Simulation summary

Q: What does DFT (PBEsol) give for Ge<sub>2</sub>C (space group P3m1) (remark: doubtful: the k-mesh, or the interpolation on it, may be too coarse)?
A: The mean distance to the nearest neighbour is 2.097 Å and the longest distance from Ge to its first shell of neighbours is 2.894 Å.

Task: estimate the DFT (PBE) result for Co<sub>3</sub>Ni<sub>2</sub>Si<sub>10</sub> (space group Immm) ([001]–[100] shear strain: +2.4%).
Answer: mean distance to the nearest neighbour 2.315 Å, shortest distance from Co to its first shell of neighbours 2.308 Å and longest distance from Co to its first shell of neighbours 2.323 Å

Q: What does r2SCAN meta-GGA give for ScGa<sub>2</sub>In<sub>3</sub>N<sub>6</sub> (space group C2/m) (uniaxial ε_[001] = +3%, ε<sub>⊥</sub> = 0)?
A: The mean distance to the nearest neighbour is 2.216 Å, the shortest distance from Ga to its first shell of neighbours is 2.179 Å and the longest distance from Ga to its first shell of neighbours is 2.212 Å.

Q: What does DFT (PBE) give for CoTiSn (space group P6<sub>3</sub>/mmc) (+1.5% equibiaxial strain in (10-10), other strain components zero)?
A: The mean distance to the nearest neighbour is 2.654 Å, the shortest distance from Co to its first shell of neighbours is 2.577 Å and the longest distance from Co to its first shell of neighbours is 2.959 Å.

Q: What does DFT (PBE) give for TiVGe2 (space group Pmm2) (+2.25% shear strain between [001] and [010])?
A: The mean distance to the nearest neighbour is 2.635 Å, the shortest distance from Ti to its first shell of neighbours is 2.666 Å and the longest distance from Ti to its first shell of neighbours is 2.946 Å.

Q: What does PBE+D3(BJ) give for SnNCl (space group P3m1) (uniaxial ε_[1-100] = -3%, ε<sub>⊥</sub> = 0)?
A: The mean distance to the nearest neighbour is 2.258 Å, the shortest distance from Cl to its first shell of neighbours is 2.656 Å and the longest distance from Cl to its first shell of neighbours is 2.801 Å.

Task: estimate the DFT (PBE) result for a two-dimensional crystal of Ta<sub>4</sub>SeTe (uniaxial ΔL/L<sub>0</sub> = +2.25% along the in-plane direction orthogonal to a shortest lattice vector).
Answer: mean distance to the nearest neighbour 2.824 Å, height between the outermost atoms 7.482 Å, shortest distance from Se to its first shell of neighbours 2.725 Å, longest distance from Se to its first shell of neighbours 2.834 Å and transverse strain in the plane -0.753 %

Task: estimate the r2SCAN meta-GGA result for Sc<sub>2</sub>TaBiO<sub>8</sub> (space group I-4) (keeping the Sc<sub>2</sub>TaNbO<sub>8</sub> lattice).
Answer: mean distance to the nearest neighbour 1.984 Å and mean distance from the Bi site to its 4 nearest neighbours 2.018 Å